Compound, Case, Theory, Remark, Result
"amorphous Si₂N₂O with surface concentrations [NH₂] = 1.7 nm⁻², [OH] = 3.4 nm⁻² and [NH] = 3.4 nm⁻²", "etch step (*NH)(*O)SiF2 + HCl(g) → (*O)SiClF2···*NH2 (HCl adding across the Si-N back bond; once the site has reacted with 1 HF), on the Si atom with Si–F (1.58, 1.60 Å), Si–O (1.62 Å) and Si–N (1.68 Å) bonds in the starting structure, 1.18 nm² per cell", transition-state theory on r2SCAN+rVV10, "this method missed its lab check on barriers; a higher saddle may lie on the way; a lower path may exist; its edge-sharing tetrahedra may be unusually reactive; one patch of a glass that a learned potential made; one site of one small amorphous model; other bonds change too; the saddle covers only a later part of the step; the surface is metastable, as it has a lower form", "log10 of the rate of crossing the barrier in s⁻¹ (from the gas at 1 Torr, per free site, 25 °C) 2.0; log10 of the rate of crossing the barrier in s⁻¹ (from the gas at 1 Torr, per free site, 250 °C) 2.0; log10 of the rate of crossing the barrier in s⁻¹ (from the gas at 1 Torr, per free site, 600 °C) 2.0; log10 of the rate constant of crossing the barrier in s⁻¹ (from the start of the path, 25 °C) 0.7; log10 of the rate constant of crossing the barrier in s⁻¹ (from the start of the path, 250 °C) 5.7; log10 of the rate constant of crossing the barrier in s⁻¹ (from the start of the path, 600 °C) 8.3"
monoclinic (P21/c) ZrO2 with In on 12.5% of the cation sites and Ta on 12.5% of the cation sites, "stress-free, one quasi-random Zr24In4Ta4O64 cell", HSE06 on r2SCAN+rVV10 geometries, not checked against measurements, calculated band gap (counting any defect levels) 4.91 eV
"interstitial Cl in loosely packed, low-density amorphous InGaZnO₄ (5.53 g/cm³)", "charge -1, as a chloride ion, with Cl bonded to In at 2.55 Å, In at 2.71 Å", r2SCAN, a learned potential made the glass, "highest harmonic wavenumber of the defect's atoms, with the host held 239 cm-1; Bader charge of that Cl -0.66 e"
fcc Ir symmetric tilt Σ5 (310)/[001] GB with Th solute, "energetically preferred site, 0.94 nm² of boundary area per solute atom", r2SCAN, -, shortest Th-Ir distance from the solute 2.84 Å; Bader charge of the Th solute 1.91 e; Voronoi volume of the Th solute 19.0 Å³
gas-phase dissociative ionization e⁻ + In(allyl)Me → In(allyl) + CH3⁺ + 2 e⁻, -, CCSD(T)//ωB97X-D3(BJ), not checked against measurements; a structure keeps a stray imaginary mode, thermochemical threshold energy at 0 K 10.60 eV
the gas-phase dissociative ionization e⁻ + CBr2 → CBr⁺ + Br + 2 e⁻, -, PBE0-D3(BJ)//ωB97X-D3(BJ), -, thermochemical threshold energy at 0 K 11.67 eV
Heusler ScAu₂In, r²SCAN geometry, r2SCAN + spin-orbit coupling, -, mean Fermi velocity 8.37 ×10⁵ m/s
a-Si₃N₄ surface model with 4.3 NH₂ sites and 4.3 NH sites per nm², "etch step (*N)2(*NH)Si(NH2) + HCl(g) → (*N)2(*NH)SiCl + NH3(g) (HCl replacing NH2), scission of the 1.71 Å bond at the Si with starting Si-N bonds of 1.71, 1.71, 1.81 and 1.85 Å, in-plane cell area 1.16 nm²", r2SCAN+rVV10, "its edge-sharing tetrahedra may be unusually reactive; one patch of a glass that a learned potential made; one site of one small amorphous model; the surface is metastable, as it has a lower form", length of the new Si-Cl bond in the product 2.11 Å